r2SCAN+rVV10 predicts that the Mn-Co compound Mn5Co (P-62m, hexagonal) has a formation energy per atom of 0.42 eV per atom.
rev-vdW-DF2 predicts that the niobium tungsten sulfide NbWS4 (P2/m, monoclinic) has a formation energy per atom of -0.93 eV per atom.
LDA predicts that the scandium cobalt tin germanide Sc2Co4SnGe (P4/nmm, tetragonal) (remark: doubtful: it includes the strain energy of another functional's geometry) has a formation energy per atom of -0.47 eV per atom.
r²SCAN gives the Ni-Cu-Ag-In compound Ni2CuAgIn2 (Amm2, orthorhombic) a formation energy per atom of 0.00 eV per atom.
optPBE-vdW gives the indium gallium aluminum phosphide InGa4Al2P7 (R3m, rhombohedral) (remark: doubtful: it includes the strain energy of another functional's geometry) a formation energy per atom of -0.46 eV per atom.
LDA gives the lanthanum iron cobalt oxide La2FeCoO6 (R-3, rhombohedral) (remark: doubtful: it includes the strain energy of another functional's geometry) a formation energy per atom of -2.70 eV per atom.
GGA-PBEsol predicts that Sn2Pb5Si (Pmm2) has a formation energy per atom of 0.30 eV per atom.
optB88-vdW gives Zr10MoW (P-1) (remark: doubtful: it includes the strain energy of another functional's geometry) a formation energy per atom of 0.02 eV per atom.
r²SCAN gives the Mg-Hf-Co compound Mg3HfCo8 (P3m1, trigonal) (remark: doubtful: it includes the strain energy of another functional's geometry) a formation energy per atom of -0.08 eV per atom.
HSE06 gives Ti2PtNiCu2Al2 (P-4m2, tetragonal) a formation energy per atom of -0.66 eV per atom.
GGA-PBEsol predicts that the copper manganese niobium oxide CuMn2NbO6 (R3, rhombohedral) has a formation energy per atom of -1.78 eV per atom.
MACE-MPA-0 (machine-learned potential) predicts that the Ti-Ru-Ni-Ga compound TiRuNi3Ga3 (Amm2, orthorhombic) has a formation energy per atom of -0.43 eV per atom.
r²SCAN gives MoW3S7Te (P3m1, trigonal) (remark: doubtful: it includes the strain energy of another functional's geometry) a formation energy per atom of -0.78 eV per atom.
vdW-DF predicts that the Rh-Co-Cu-Al compound RhCo2Cu2Al (Imm2, orthorhombic) (remark: doubtful: it includes the strain energy of another functional's geometry) has a formation energy per atom of -0.01 eV per atom.
r²SCAN predicts that the Fe-Pt-Ga compound FePtGa2 (P4/mmm, tetragonal) (remark: doubtful: it relaxed to a cell whose proportions differ from the given one's by over 8%) has a formation energy per atom of -0.30 eV per atom.
MACE-MPA-0 (machine-learned potential) predicts that CrPt2Sn (Fm-3m) (remark: not the ground state) has a formation energy per atom of -0.23 eV per atom.
MACE-MPA-0 (machine-learned potential) predicts that the potassium tantalum niobium oxide K2TaNbO6 (Cm, monoclinic) has a formation energy per atom of -2.71 eV per atom.
RPA@r2SCAN gives the Mg-Y-Cu compound MgYCu2 (Fm-3m, cubic) (remark: doubtful: it includes the strain energy of another functional's geometry) a formation energy per atom of -0.20 eV per atom.
r²SCAN gives the cesium aluminum hydride Cs2AlH5 (P4/mmm, tetragonal) a formation energy per atom of -0.32 eV per atom.
GGA-PBEsol gives the Ni-Ag-In-Bi compound NiAg3InBi (P3m1, trigonal) a formation energy per atom of 0.11 eV per atom.
GGA-PBEsol gives the K-Sn-Bi compound KSnBi (P6_3mc, hexagonal) a formation energy per atom of -0.26 eV per atom.
MACE-MPA-0 (machine-learned potential) gives the Y-Ni-Pt compound Y4Ni3Pt (P4/mmm, tetragonal) a formation energy per atom of -0.58 eV per atom.
HSE06 predicts that the Ti-Ni-Cd compound Ti8NiCd3 (P4/mmm, tetragonal) (remark: doubtful: it includes the strain energy of another functional's geometry) has a formation energy per atom of -0.13 eV per atom.
r²SCAN predicts that ZnAl4P4S (R3m, rhombohedral) has a formation energy per atom of -0.80 eV per atom.